## IrCoCu₂Al₆ in P3m1, No. 156
DFT-HSE06 results
formation energy: -0.50 eV per atom

## BaSrPdAl in R3m, No. 160
DFT-PBEsol results
volume: 34.9 Å³ per atom

## bridgmanite (magnesium metasilicate), Br at the O position (4-fold site), 1 out of 24
DFT-r2SCAN results
net spin moment of the cell: 1 μB
largest spin moment on one atom: 0.106 μB

## V6MoFe in P4/mmm, neutral V vacancy (site 1 of 3), 32-atom cell
DFT-PBEsol results
density of states within about 0.4 eV of the Fermi level: 1.002 states/eV per atom

## hexagonal close-packed tin, (11-20) facet, 6.7 Å slab
vdW-DF2 results
remark: doubtful
density of states within about 0.2 eV of the Fermi level: 0.391 states/eV per atom

## Ru₃Ir₂Co in P-3m1, No. 164, (10-10) facet, 4.6 Å slab
DFT-r2SCAN results
surface energy: 2.90 J/m²

## Hf8C4N3 in C2/m, neutral Hf vacancy (next to 2 C and 3 N), 30-atom cell, from the pure elements
DFT-PBEsol results
formation energy: 4.90 eV

## CaMgIn in P4/nmm, No. 129
DFT-r2SCAN results
computed band gap: 0.00 eV

## TiMoSe₂Te₂ in P3m1, No. 156, S at the Se position (site 4 of 4), 1 out of 12
DFT-HSE06 results
density of states within about 0.4 eV of the Fermi level: 0.230 states/eV per atom

## Ta2CSb2 in R-3m, sheet, 1 layer
HSE06+D3(BJ) results
remark: doubtful: it includes the strain energy of another functional's geometry
formation energy: -0.28 eV per atom

## hafnium disilicide in C2/c, No. 15, Pd at the Si position (next to 4 Hf and 4 Si), 1 out of 20
optB88-vdW results
remark: doubtful: it includes the strain energy of another functional's geometry
substitution energy: -0.56 eV

## CsCl-type cobalt aluminide, Hf at the Al position, dopant: Hf, 12.5%
DFT-PBEsol results
density of states within about 0.4 eV of the Fermi level: 0.554 states/eV per atom
spin polarisation near the Fermi level: 8.45 %
largest spin moment on one atom: 0.128 μB